DFT results

rhombohedral Pb5S2Se3 (R3m, #160) was studied in PET-OMAD-S (machine-learned potential) (remark: without LO-TO splitting), where its top optical phonon equals 238 cm⁻¹.